formula & space group & case & lab value & theory & theoretical smallest valence-to-conduction band gap at the same k-point [eV] \\
\hline
BaIn2P2 & P63/mmc & - & - & SCAN+rVV10 & 0.442 \\
LaLuO3 (lanthanum lutetium oxide) & R-3, no. 148 & - & LaLuO3 (perovskite, Pnma): optical gap = 5.6 eV & rVV10 & 3.955 \\
ZrSeS & P2/m, no. 10 & - & - & rVV10 & 0.639 \\
AlB2N3 & P3m1, no. 156 & -1% biaxial strain in the (11-20) plane & - & GLLB-SC & 6.471 \\
MgScIrGe & F-43m & - & - & rSCAN & 0.873 \\
Mg2Cd2HgSe5 & Imm2 & - & - & TASK & 2.354 \\
Ag2HgSiSe3Te & Cm & - & - & HSE06 & 0.879 \\
RbTlPdF3Br & Pm, no. 6 & +1% biaxial strain in the (001) plane & - & mBEEF & 1.983 \\